Calculated properties

compound; space group; method; optical dielectric constant calculated with r2SCAN
CaAs2O6; P63/mcm; r2SCAN meta-GGA; 3.33
MgAl2Se4; No. 82; r2SCAN meta-GGA; 4.99
MgAl3ON3; No. 31; r2SCAN meta-GGA; 3.88
YBiO3; No. 129; r2SCAN meta-GGA; 5.32